Calculations on WAlO4 in C2/m with HSE06 hybrid DFT yield a calculated max. energy gap near EF of 2.344 eV and a calculated energy separation between the highest filled and lowest empty states of 2.344 eV. With DFT-LDA, we obtain for RuCuSn4 in Fmmm a DOS near EF (about ±0.4 eV) of 0.390 states/eV per atom. Calculations on a neutral missing cesium atom (VCs) (site 4 of 4) in Cs4Sb2O5 in Cm (calculated in a cell of 44 atoms) with GGA-PBEsol yield a mean radial displacement of the defect's first coordination shell (positive outward) of 0.178 Å and a maximum host-atom displacement of 0.395 Å. Calculations on a (11-20) slab of Ru5Co3 in P3m1 (film thickness 6.6 Å) with GGA-PBEsol yield a magnetic moment per atom of 0.63 μB/atom. Calculations on a (001) slab of BaCdS2 in Pnma (film thickness 20.7 Å) with HISS yield an E_vac − E_CBM of 3.95 eV. Calculations on Sr3Cu2Fe2As4 in P-3m1 with r2SCAN meta-GGA yield a DOS near EF (about ±0.4 eV) of 0.365 states/eV per atom, a spin polarization P close to the Fermi level of -23.50 % and a largest on-site spin moment of 3.258 μB. With HSE12s, we obtain for Co3Cu in P-6m2 (remark: doubtful: the cells may be in different spin or electronic states, so their differences needn't come from the stated change) a DOS near EF (about ±0.4 eV) of 0.414 states/eV per atom, a spin polarization P close to the Fermi level of -43.99 % and a largest on-site spin moment of 2.321 μB. Calculations on a neutral missing mercury atom (VHg) in MgHgS2 in I-42d (calculated in a cell of 40 atoms) with r2SCAN meta-GGA yield a mean radial displacement of the defect's first coordination shell (positive outward) of -0.067 Å and a maximum host-atom displacement of 0.170 Å.